When the (10$\bar{1}$1) surface of hexagonal ZrBeSi (P6$_3$/mmc) is calculated with r²SCAN, the γ$_{surf}$ is 2.34 J/m2.
We ran r²SCAN on the (122) surface of triclinic Fe$_7$Co$_4$Ga (P$\bar{1}$) and found that its γ$_{surf}$ is 2.43 J/m2.
When the (010) surface of orthorhombic Nb$_2$H (C222) is calculated with r2SCAN+rVV10, the γ$_{surf}$ is 2.60 J/m2.
When the (100) surface of tetragonal ordered Mg$_{0.5}$Cd$_{0.5}$Te (I$\bar{4}$2d) is calculated with r2SCAN+rVV10, the γ$_{surf}$ is 0.51 J/m2.
We ran r²SCAN on the (1-21) surface of Hg8Bi (P-1) and found that its γ$_{surf}$ is 0.24 J/m2.
When the (111) surface of monoclinic In$_7$SbSi$_8$O$_{28}$ (C2) is calculated with r²SCAN, the γ$_{surf}$ is 1.02 J/m2.
We ran r²SCAN on the (0001) surface of hexagonal Sc$_5$Pb$_3$ (P6$_3$/mcm) and found that its γ$_{surf}$ is 0.99 J/m2.
We ran r²SCAN on the (10$\bar{1}$7) surface of rhombohedral KPrO$_2$ (R$\bar{3}$m) and found that its γ$_{surf}$ is 0.66 J/m2.
When the (100) surface of tetragonal FeCo$_5$Ga$_2$ (I4/mmm) is calculated with r²SCAN, the γ$_{surf}$ is 1.88 J/m2.
When the (211) surface of tetragonal Ga$_4$GeSb$_2$Te (I$\bar{4}$2m) is calculated with r2SCAN+rVV10, the γ$_{surf}$ is 0.77 J/m2.
When the (221) surface of L12 ScAl$_3$ is calculated with LDA, the γ$_{surf}$ is 1.64 J/m2.
We ran r2SCAN+rVV10 on the (10$\bar{1}$2) surface of trigonal BiGaTeO$_6$ (P$\bar{3}$1c) and found that its γ$_{surf}$ is 1.03 J/m2.
When the (211) surface of G-phase Ti$_6$Ni$_{16}$Si$_7$ (spin polarization neglected) is calculated with r²SCAN, the γ$_{surf}$ is 2.57 J/m2.
When the (100) surface of cubic Li$_2$Ga$_3$SbO$_8$ (P4$_3$32) is calculated with r²SCAN, the γ$_{surf}$ is 1.21 J/m2.
We ran r²SCAN on the (130) surface of orthorhombic WIr$_2$ (Cmcm) and found that its γ$_{surf}$ is 3.19 J/m2.
We ran r²SCAN on the (110) surface of orthorhombic Cs$_{10}$SbAsS$_8$Cl$_4$ (Imm2) and found that its γ$_{surf}$ is 0.19 J/m2.
We ran r²SCAN on the (211) surface of tetragonal Pt$_3$Ge (I4/mcm) and found that its γ$_{surf}$ is 1.48 J/m2.
We ran r²SCAN on the (1-12) surface of Sr4Hf3GeO12 (P-1) and found that its γ$_{surf}$ is 1.36 J/m2.
We ran r2SCAN+rVV10 on the (0001) surface of rhombohedral MgGeBr$_4$ (R$\bar{3}$m) and found that its γ$_{surf}$ is 0.10 J/m2.
When the (112) surface of GaGe2Bi (I-42d) is calculated with r2SCAN+rVV10, the γ$_{surf}$ is 0.68 J/m2.
We ran r²SCAN on the (100) surface of orthorhombic SrMgSn (Pnma) and found that its γ$_{surf}$ is 0.72 J/m2.
We ran r²SCAN on the (001) surface of tetragonal Cs$_2$Ag$_2$TiS$_4$ (P4$_2$/mcm) and found that its γ$_{surf}$ is 0.25 J/m2.
When the (112) surface of tetragonal HfNi$_2$Si$_2$ (I4/mmm) (spin polarization neglected) is calculated with r²SCAN, the γ$_{surf}$ is 2.08 J/m2.
When the (113) surface of monoclinic Sc$_3$CuGe$_3$ (C2/m) is calculated with r2SCAN+rVV10, the γ$_{surf}$ is 1.50 J/m2.
When the (10$\bar{1}$0) surface of hexagonal BaMn$_2$Fe$_4$O$_{11}$ (P6$_3$/mmc) is calculated with r2SCAN+U (remark: may be polar), the γ$_{surf}$ is 1.44 J/m2.
When the (010) surface of orthorhombic PbZn$_2$GeN$_4$ (Pmn2$_1$) is calculated with r²SCAN, the γ$_{surf}$ is 1.05 J/m2.
When the (10$\bar{1}$) surface of monoclinic MgSc$_5$N$_6$ (C2/m) is calculated with r²SCAN, the γ$_{surf}$ is 1.31 J/m2.
We ran r²SCAN on the (017) surface of orthorhombic Sr$_3$Zn$_4$Ge$_4$ (Immm) and found that its γ$_{surf}$ is 0.80 J/m2.
We ran r²SCAN on the (111) surface of monoclinic Li$_2$In$_2$SiS$_6$ (Cc) and found that its γ$_{surf}$ is 0.43 J/m2.
When the (210) surface of Mg3Al2 (P4132) is calculated with r²SCAN, the γ$_{surf}$ is 0.83 J/m2.
We ran r2SCAN+rVV10 on the (111) surface of AuIn2 (Fm-3m) and found that its γ$_{surf}$ is 0.85 J/m2.
We ran r²SCAN on the (116) surface of tetragonal Fe$_7$Ge (I4/mmm) and found that its γ$_{surf}$ is 2.18 J/m2.